Computed values

When triclinic Ge2BiSbTe5 in P1 (ordered, space group P1, 33% unlike pairs) is calculated with LDA (remark: doubtful: it includes the strain energy of another functional's geometry), the energy relative to the Cm order is -1.002 meV/atom.
When TiMoSi4 in F222 is calculated with r²SCAN (remark: doubtful: it includes the strain energy of another functional's geometry), the formation energy is -0.5 eV/atom.